| formula | space group | case | functional | remark | result |
|---|---|---|---|---|---|
| amorphous indium gallium oxide with an atomic In:Ga ratio of 3:1 | - | Ga atom (bonded to 5 O; 2.66 Å from the defect) at an O vacancy holding two H (charge +2; as one H on metal and a hydroxyl; the missing O was bonded to 1 In and 2 Ga; nearest metals In at 1.8 Å, Ga at 1.8 Å, Ga at 2.7 Å, Ga at 2.9 Å and Ga at 3.5 Å) | LAK on r²SCAN geometries | such values missed their lab check; a learned potential made the glass | quadrupole coupling C_Q of ⁷¹Ga 14.1 MHz |
| monoclinic InGaZnO<sub>4</sub> | P2/m, #10 | vacancy–H defect pair (V<sub>In</sub>–H<sub>i</sub>), cation-ordered structure, lowest-energy configuration for each charge state | HSEsol | the supercell may bias an open shell's anisotropy; not checked against measurements | lowest principal value of the elastic dipole (positive if it expands the crystal) (charge -1, Fermi level at the valence band top) -2.3 eV; middle principal value of the elastic dipole (positive if it expands the crystal) (charge -1, Fermi level at the valence band top) 2.4 eV; highest principal value of the elastic dipole (positive if it expands the crystal) (charge -1, Fermi level at the valence band top) 2.4 eV |
| isolated neutral Mg–Cs atom pair | - | energy: CM frame, scattering: classical, potential: repulsive part, state: lowest found | scalar-relativistic LDA | not checked against measurements | momentum-transfer cross section (at 100 eV) 4.29 Å²; momentum-transfer cross section (at 300 eV) 2.38 Å²; momentum-transfer cross section (at 1000 eV) 1.18 Å²; momentum-transfer cross section (at 3000 eV) 0.554 Å² |
| Ge DB backed by three Ge atoms near the Ge(001)/GeO<sub>2</sub> interface | - | 1.5 Å into the Ge from interface 2, total charge 0, reaction: Ge• + H2 → Ge-H + H | r²SCAN+rVV10 | one path at one site in one model; the released atom ends up bonded, not free; not checked against measurements | forward barrier 1.31 eV |